DFT results

formula & case & method & remark & stable charge state at the VBM of GaN [e] & q (E$_{F}$ at GaN CBM) [e] \\
\hline
interstitial H near the interface of pseudomorphic Al0.5Ga0.5N on GaN(0001) & 5.3 Å into the GaN from interface 1, the Ga face, (0001), of GaN against Al0.5Ga0.5N, bonded to 1 N at charge +1, bonded to 3 Ga at charge -1 & HSE06 & one site in one model; shallow levels aren't counted & 1 & -1 \\
near-interface N vacancy in SiO$_{2}$/GaN(1$\bar{1}$00) & 1.8 Å deep in GaN, measured from interface 2, 4-fold coordinated by Ga & HISS & one site in one model; shallow levels aren't counted; the defect moves or rebonds away from this site; a charge may be bound only by the small cell & 2 & 1 \\
N vacancy near the interface of pseudomorphic Al$_{0.25}$Ga$_{0.75}$N on GaN(0001) & 6.0 Å deep in Al$_{0.25}$Ga$_{0.75}$N, from interface 1 (Ga-polar (0001) GaN against Al$_{0.25}$Ga$_{0.75}$N), coordinated by 1 Al and 3 Ga & TASK & one site in one model; shallow levels aren't counted & 3 & -1 \\
an O vacancy with added H near the interface of Al2O3 on GaN(0001) & 0.8 Å into the amorphous Al2O3 from interface 1, the Ga face, (0001), of GaN against Al2O3 & HISS & one site in one model; shallow levels aren't counted; the passivant doesn't stay bonded at the defect; includes a wider rearrangement of the stack; its depth differs with its charge & 3 & 1 \\
H interstitial near Si$_{3}$N$_{4}$ on both polar faces of GaN & interface 2: Si$_{3}$N$_{4}$ on N-face GaN(000$\bar{1}$), distance into amorphous Si$_{3}$N$_{4}$: 1.8 Å, coordination at charge +1: 1 N, at charge -1: 1 Si & TASK & one site in one model; shallow levels aren't counted; its depth differs with its charge & 1 & -1 \\